Crystal, Symmetry, Method, Remark, Formation energy referenced to the Cm phases of NiAg2Cu4 and NiAg2Ir4 [meV atom⁻¹]
NiAg2Cu2Ir2, Cm, r²SCAN, doubtful: the cell and its end members may not have kept one structure, 82.02